Computed values

Compound & Space group & System & Method & Remark & Result \\
\hline
SiO$_2$ on Si$_{0.75}$Ge$_{0.25}$(110) pseudomorphic to Si & - & Si atom (bonded to 2 O at 1.60 to 1.62 Å, 1 Cl at 2.03 Å and 1 Si at 2.32 Å; bonded to the added Cl; 1.3 Å into the amorphous SiO2 from the interface) at a Si dangling bond (backed by two O and one Si) with added Cl (charge 0; 1.8 Å into the amorphous SiO2 from the interface) in a stack & HSE06 & one small model of the interface & ground-state intrinsic atomic orbital (IAO) charge on the silicon atom 1.30 e \\
cubic Y2O3 & Ia-3 & F on O's site next to Hf on Y's site, charge -1, spin 1/2, on the Y site with 6 O at a mean 2.28 Å, about C1 symmetry, nucleus: Hf with 5 O at 2.05 to 2.43 Å, part of the defect, 3.96 Å from the atom with the most spin & DD-PBE0 on HSE06 geometries & hardly checked against measurements for such a metal; the isotropic part lacks core polarization & Hf-177 isotropic HFCC 0.60 MHz; ¹⁷⁷Hf anisotropic hyperfine parameter b (A∥ = a + 2b) 0.18 MHz \\